Simulation summary

Crystal  Symmetry  Method  Result
monoclinic C$_{14}$H$_{12}$N$_{2}$O$_{2}$  No. 14  r²SCAN+rVV10 shifted to the HSE06 gap  n (λ = 589 nm, E at 24° to c) 1.97; index of refraction for b-polarized light (589 nm) 2.15; principal refractive index at 589 nm (37° from a) 2.44
monoclinic DyTmO$_{2}$(OH)$_{2}$  No. 6  r²SCAN shifted to the HSE06 gap  refractive index at 589 nm normal to the ab plane 1.82; index of refraction for b-polarized light (589 nm) 1.87; refractive index n along [100] at λ = 589 nm 1.87
orthorhombic CsMnCl$_{3}$·2H$_{2}$O  No. 54  r²SCAN+U shifted to the HSE06 gap  refractive index n along [100] at λ = 589 nm 1.70; index of refraction for b-polarized light (589 nm) 1.63; refractive index along the c axis at 589 nm 1.66
TaWTeSe3  Pm  r²SCAN+rVV10 shifted to the HSE06 gap  refractive index approximately perpendicular to (001) at a wavelength of 589 nm 3.05; principal refractive index at 589 nm (5° from a) 3.58; index of refraction for b-polarized light (589 nm) 3.95
CaMnF5  C2/c  r²SCAN+U shifted to the HSE06 gap  refractive index along the c axis at 589 nm 1.44; index of refraction for b-polarized light (589 nm) 1.49; refractive index n at 589 nm for polarisation normal to (100) 1.52
hexagonal FrSnAs  No. 186  r²SCAN+rVV10 shifted to the HSE06 gap  ordinary-ray index of refraction at a wavelength of 589 nm 4.29; refractive index along the c axis at 589 nm 3.35
monoclinic BaTeO$_{3}$  No. 11  r²SCAN shifted to the HSE06 gap  n (λ = 589 nm, E at 8° to c) 1.89; index of refraction for b-polarized light (589 nm) 2.02; n(589 nm) nearly ⊥ bc 2.06
rhombohedral TeSe$_{2}$  No. 166  r²SCAN+rVV10 shifted to the HSE06 gap  ordinary-ray index of refraction at a wavelength of 589 nm 5.72; refractive index along the c axis at 589 nm 5.38